Computed values

MgHg4SeS4 (I-4) / r2SCAN+rVV10 / calculated band gap 0.46 eV